First-principles data

Q: What does r2SCAN meta-GGA give for a cadmium-for-manganese substitution (Cd(Mn)) in MnFeSn4 (I422, No. 97) (1 in 4)?
A: The electronic density of states near the Fermi level (within about 0.4 eV) is 0.516 states/eV per atom, the spin polarization near the Fermi level is -18.35 %, the net spin magnetization integrated over the cell is 18.64 Bohr magnetons and the highest spin magnetic moment among all atomic sites is 3.644 Bohr magnetons.

Q: What does DFT-LDA give for B5N4As (Imm2)?
A: The electronic density of states near the Fermi level (within about 0.4 eV) is 0.032 states/eV per atom.

Q: What does r2SCAN meta-GGA give for SrNi2Ga9 (P6/mmm)?
A: The electronic density of states near the Fermi level (within about 0.4 eV) is 0.319 states/eV per atom.

Task: estimate the GGA-PBEsol result for a silver-for-magnesium substitution (Ag(Mg)) (12-fold site) in anticotunnite Mg2Si (1 in 16).
Answer: electronic density of states near the Fermi level (within about 0.4 eV) 0.256 states/eV per atom

Q: What does HISS give for a germanium-for-niobium substitution (Ge(Nb)) in L12 NbRu3 (25% Ge)?
A: The electronic density of states near the Fermi level (within about 0.4 eV) is 0.731 states/eV per atom.

Q: What does optB86b-vdW give for a chlorine-for-iodine substitution (Cl(I)) in Na2TcI6 (R-3, No. 148) (1 in 24)?
A: The electronic density of states near the Fermi level (within about 0.4 eV) is 0.832 states/eV per atom.

Task: estimate the GGA-PBEsol result for a neutral nickel-on-aluminum antisite (Ni(Al)) in Hf4NiAl (P4/mcc, No. 124) (24-atom cell).
Answer: electronic density of states near the Fermi level (within about 0.4 eV) 1.256 states/eV per atom

Q: What does r2SCAN meta-GGA give for Ca2Co4Ge3P (P4mm)?
A: The electronic density of states near the Fermi level (within about 0.4 eV) is 0.486 states/eV per atom, the spin polarization near the Fermi level is 13.78 % and the highest spin magnetic moment among all atomic sites is 0.541 Bohr magnetons.

Q: What does r2SCAN meta-GGA give for a mercury-for-gallium substitution (Hg(Ga)) (13-fold site) in VCo2Ga3 (P4/mmm, No. 123) (1 in 12)?
A: The electronic density of states near the Fermi level (within about 0.4 eV) is 0.587 states/eV per atom.

Q: What does BEEF-vdW give for In substituting for Mg (site 1 of 3) in Mg5YAg6 (P2/m) (10% In)?
A: The electronic density of states near the Fermi level (within about 0.4 eV) is 0.356 states/eV per atom.

Q: What does r2SCAN meta-GGA give for SrMgAl4 (P-3m1, No. 164) (remark: doubtful)?
A: The electronic density of states near the Fermi level (within about 0.4 eV) is 0.467 states/eV per atom.

Q: What does GGA-PBEsol give for an iron-for-cobalt substitution (Fe(Co)) (site 3 of 5) in Ir2Rh3Co5 (P3m1, No. 156) (20% Fe)?
A: The electronic density of states near the Fermi level (within about 0.4 eV) is 1.292 states/eV per atom, the spin polarization near the Fermi level is -8.34 %, the net spin magnetization integrated over the cell is 9.303 Bohr magnetons and the highest spin magnetic moment among all atomic sites is 2.538 Bohr magnetons.